With r2SCAN+rVV10 + transition-state theory with a kT/h prefactor, we obtain for Si dangling bond with two Si and one O back bonds near the interface of Si(001) with a HfO2/SiO2 stack (0.6 Å into the Si from interface 1, the upper (001) face of Si against SiO2, total charge 0, reaction: Si-H + H2O → Si-OH + H2) (remark: one path at one site in one model; not checked against measurements) a log10 of the zero-point-corrected forward rate per second (at 125 °C) of -28.1 and a log10 of the zero-point-corrected forward rate per second (at 400 °C) of -11.1.